{"compound": "a single Ir adatom on Ir(111) with Ge in a quarter of its top layer", "method": "r²SCAN+rVV10", "remark": "the adatom is metastable, as it's lower once it enters or rearranges the surface; the adatom is partly embedded, or the surface buckles under it; the added element's arrangement is assumed", "distance to the nearest Ge atom (at its lowest site) [Å]": 2.30, "height above the clean surface's outermost atom (at its lowest site) [Å]": 1.47, "Bader charge (at its lowest site) [e]": -0.25, "magnitude of its Hirshfeld spin moment (at its lowest site) [μB]": 0.52}
{"compound": "single Rh adatom at an Ge-substituted B-type step of Rh(111), with every second edge atom replaced by Ge", "method": "PBEsol", "remark": "the adatom is metastable, as it's lower once it enters or rearranges the surface; the added element's arrangement is assumed", "distance to the nearest Ge atom (at the step's foot) [Å]": 2.39, "Bader charge (at the step's foot) [e]": -0.12, "magnitude of its Hirshfeld spin moment (at the step's foot) [μB]": 0.00}